HSE06 hybrid DFT run on monoclinic ordered Hf₀.₅Zr₀.₅O₂ [Pc, No. 7], Al_Zr–Ga_Hf, alloy with ordered site occupancy (remark: some electrons of Al_Zr–Ga_Hf(-4) may be the host's own; the host may rearrange around Al_Zr–Ga_Hf(-4); shallow levels aren't counted) finished: lowest stable net charge = -4 e
HSE06 hybrid DFT run on m-hafnium(IV) oxide, S_O–Ti_Hf (remark: shallow levels aren't counted) finished: lowest stable net charge = -2 e